At the DFT-r2SCAN level, Ti₂NbMn₃ in P4/mmm, tetragonal shows a C11 of 290 GPa, a C12 of 54.0 GPa, a C13 of 66.8 GPa, a C33 of 254 GPa, a C44 of 60.6 GPa and a C66 of 60.0 GPa.